Computed values

| Crystal | Space group | Functional | ΔEf [eV/atom] | measured |
|---|---|---|---|---|
| HoCrN3 | C2/c, no. 15 | PBE | -0.84 | - |
| KMn2F6 | Fd-3m | PBE | -2.52 | - |
| Sr3Co2O5Cl2 | Ccce, no. 68 | r2SCAN+U | -2.31 | - |
| VSiAs | P4/nmm, no. 129 | r2SCAN | -0.46 | - |
| La3Nb2N6 | I4/mmm, no. 139 | PBE | -1.32 | - |
| Ac2Cu2O5 | Pmmm, no. 47 | HSE06 | -2.19 | - |
| LaRhAs | I41md, no. 109 | r2SCAN | -1.28 | - |
| CoCrO3 | R-3, no. 148 | PBE | -1.49 | - |
| beryllium silicon nitride (BeSiN2) | Pm, no. 6 | HSE06 | -1.31 | - |
| K3OsN3 | C2/c, no. 15 | r2SCAN+rVV10 | -0.17 | - |
| orthorhombic LuGaO3 | - | r2SCAN | -2.97 | - |
| nitrogen(IV) oxide (NO2) | P-1, no. 2 | r2SCAN+D4 | -0.20 | - |
| YbSn | P4/mmm, no. 123 | r2SCAN | -0.72 | - |
| MnW2O4 | I41/amd, no. 141 | r2SCAN+U | -1.69 | - |
| FeSnF5 | I4 | r2SCAN+U | -2.46 | - |
| elemental bromine (Br) | Immm, no. 71 | r2SCAN+D3 | 0.13 | - |
| RbY2SbS5 | P21/c, no. 14 | r2SCAN | -1.71 | - |
| TiTa2O7 | C2/c, no. 15 | PBE | -2.87 | - |
| SrMnRuP2 | P4/mmm, no. 123 | r2SCAN | -1.02 | - |
| LiSrFeF6 | P-31c | r2SCAN+U | -3.31 | - |
| BaCuBi | P63/mmc, no. 194 | r2SCAN+rVV10 | -0.68 | - |
| Tl2ZrS3 | P21/m, no. 11 | r2SCAN+rVV10 | -1.18 | - |
| Ge3N4 | P-3m1 | r2SCAN | -0.08 | Ge3N4 (phase not stated): formation enthalpy -15.1 kcal/mol, or -0.0935 eV/atom (298 K) |
| CeHgV2O8 | I-4m2 | r2SCAN | -2.47 | - |